At the transition-state theory on HSE06-D3(BJ)//r2SCAN+rVV10 level, the reaction O-[C3H9Si]* + Ru(EtCp)(dmpd) → O-Ru(EtCp)* + [C3H9Si]dmpd (Ru(EtCp)(dmpd) = (2,4-dimethylpentadienyl)(ethylcyclopentadienyl)ruthenium) at a full inhibitor layer of (dimethylamino)trimethylsilane (bound by SiMe3(NMe2) + H* → SiC3H9* + C2H7N; 2.8 per nm²) on amorphous SiO2 with 4.1 OH per nm² (1.45 nm² cell, gas at 10 Pa) (remark: not checked against measurements; from a constrained structure, not a true saddle; one patch of a glass that a learned potential made; the final products' energy is unknown; the slab has a lower form; with estimated vibrations) shows a log10 of the net rate per site in s⁻¹ at 150 °C, ignoring competing reactions of -44.9, a log10 of the net rate per site in s⁻¹ at 250 °C, ignoring competing reactions of -36.7 and a log10 of the net rate per site in s⁻¹ at 350 °C, ignoring competing reactions of -31.0.
At the transition-state theory on r2SCAN+rVV10 level, the reaction [C2H2N3]* + Mo(CO)6 → [C2H2N3]Mo(CO)5* + CO at a full inhibitor layer of 1,2,4-triazole (bound by triazole + OH* → C2H2N3* + H2O; 2.7 per nm²), less one molecule per cell, on amorphous Al2O3 with 7.2 OH per nm² (1.11 nm² cell, gas at 10 Pa) (remark: not checked against measurements; an unconfirmed saddle; one patch of a glass that a learned potential made; the separated products may be too high; the slab has a lower form; with estimated vibrations) shows a log10 of the net rate per site in s⁻¹ at 150 °C, ignoring competing reactions of -9.2, a log10 of the net rate per site in s⁻¹ at 250 °C, ignoring competing reactions of -7.4 and a log10 of the net rate per site in s⁻¹ at 350 °C, ignoring competing reactions of -6.1.
According to transition-state theory on rev-vdW-DF2//r2SCAN+rVV10, the reaction Hf(MeCp)2Me(OMe) → Hf(MeCp)2(OMe)* + Me* (Hf(MeCp)2Me(OMe) = methoxo(methyl)bis(methylcyclopentadienyl)hafnium) at a full inhibitor layer of (dimethylamino)trimethylsilane (bound by SiMe3(NMe2) → SiC5H14N* + ½ H2; 1.9 per nm²) on clean Ru(0001) surface (A = 1.57 nm², P = 10 Pa) (remark: not checked against measurements; a product has no bond to the surface, and might desorb; from a constrained structure, not a true saddle; the inhibitors move aside, over an unknown barrier; the product can fall back, so it assumes a further step that takes 1 s; the top may be a constrained point on the way into the layer; with estimated vibrations) has a log10 of the net rate per site in s⁻¹ at 150 °C, ignoring competing reactions of -21.2, a log10 of the net rate per site in s⁻¹ at 250 °C, ignoring competing reactions of -20.6 and a log10 of the net rate per site in s⁻¹ at 350 °C, ignoring competing reactions of -20.1.
According to transition-state theory on r2SCAN+rVV10, the reaction [C2H5O]* + Hf(NEtMe)4 → NEtMe* + [C2H5O]Hf(NEtMe)3 (Hf(NEtMe)4 = tetrakis(ethylmethylamido)hafnium) at a full inhibitor layer of ethanol (bound by EtOH → C2H5O* + ½ H2; 6.7 per nm²), less one molecule per cell, on clean W(110) surface (A = 1.48 nm², P = 10 Pa) (remark: not checked against measurements; an inhibitor lifts off the surface, over an unknown barrier; from a constrained structure, not a true saddle; the final products' energy is unknown; the reference layer relaxed to a lower form; with estimated vibrations) has a log10 of the net rate per site in s⁻¹ at 150 °C, ignoring competing reactions of -35.9, a log10 of the net rate per site in s⁻¹ at 250 °C, ignoring competing reactions of -30.4 and a log10 of the net rate per site in s⁻¹ at 350 °C, ignoring competing reactions of -26.7.
At the transition-state theory on optB88-vdW//r2SCAN+rVV10 level, the reaction [O]* + Ru(tmm)(CO)3 → [O]Ru(tmm)(CO)2* + CO (Ru(tmm)(CO)3 = tricarbonyl(trimethylenemethane)ruthenium) at a full inhibitor layer of acetic acid (bound by AcOH → C2H3O* + O* + ½ H2; 3.9 per nm²), less one molecule per cell, on bare Mo(110) (1.54 nm² cell, gas at 10 Pa) (remark: not checked against measurements; from a constrained structure, not a true saddle; the product can fall back, so it assumes a further step that takes 1 s; the top may be a constrained point on the way into the layer; with estimated vibrations) shows a log10 of the net rate per site in s⁻¹ at 150 °C, ignoring competing reactions of -3.3, a log10 of the net rate per site in s⁻¹ at 250 °C, ignoring competing reactions of -4.4 and a log10 of the net rate per site in s⁻¹ at 350 °C, ignoring competing reactions of -4.3.
At the transition-state theory on rev-vdW-DF2//r2SCAN+rVV10 level, the reaction HfCp(NMe2)3 → C11H22HfN3* + H* (by C-H scission; HfCp(NMe2)3 = (cyclopentadienyl)tris(dimethylamido)hafnium) at a full inhibitor layer of butanethiol (bound by BuSH → C4H9S* + ½ H2; 6.1 per nm²) on clean Cu(111) surface (A = 1.48 nm², P = 10 Pa) (remark: not checked against measurements; a surface atom is drawn up, over an unknown barrier; from a constrained structure, not a true saddle; the final products' energy is unknown; with estimated vibrations) shows a log10 of the net rate per site in s⁻¹ at 150 °C, ignoring competing reactions of -48.3, a log10 of the net rate per site in s⁻¹ at 250 °C, ignoring competing reactions of -39.5 and a log10 of the net rate per site in s⁻¹ at 350 °C, ignoring competing reactions of -33.6.
At the transition-state theory on rev-vdW-DF2//r2SCAN+rVV10 level, the reaction [C5H9O2]* + Ru(tmm)(CO)3 → [C5H9O2]Ru(tmm)(CO)2* + CO (Ru(tmm)(CO)3 = tricarbonyl(trimethylenemethane)ruthenium) at a full inhibitor layer of pivalic acid (bound by tBuCOOH → C5H9O2* + ½ H2; 3.9 per nm²), less one molecule per cell, on bare TiN(100) surface (A = 1.78 nm², P = 10 Pa) (remark: not checked against measurements; from a constrained structure, not a true saddle; the final products' energy is unknown; with estimated vibrations) shows a log10 of the net rate per site in s⁻¹ at 150 °C, ignoring competing reactions of -69.0, a log10 of the net rate per site in s⁻¹ at 250 °C, ignoring competing reactions of -56.3 and a log10 of the net rate per site in s⁻¹ at 350 °C, ignoring competing reactions of -47.6.
At the transition-state theory on r2SCAN+rVV10 level, the reaction [C2H3O2]* + MoO2(acac)2 → acac* + [C2H3O2]MoO2(acac) (MoO2(acac)2 = bis(acetylacetonato)dioxomolybdenum) at a full inhibitor layer of acetic acid (bound by AcOH + NH2* → C2H3O2* + NH3; 4.3 per nm²), less one molecule per cell, on amorphous Si3N4, surface groups: 4.3 NH2/nm² + 4.3 NH/nm² (A = 1.16 nm², P = 10 Pa) (remark: not checked against measurements; a higher saddle may lie on the way; a structure isn't fully relaxed; crowded by its periodic images; from a constrained structure, not a true saddle; its edge-sharing tetrahedra may be unusually reactive; one patch of a glass that a learned potential made; the slab has a lower form; with estimated vibrations) shows a log10 of the net rate per site in s⁻¹ at 150 °C, ignoring competing reactions of -32.0, a log10 of the net rate per site in s⁻¹ at 250 °C, ignoring competing reactions of -26.6 and a log10 of the net rate per site in s⁻¹ at 350 °C, ignoring competing reactions of -23.0.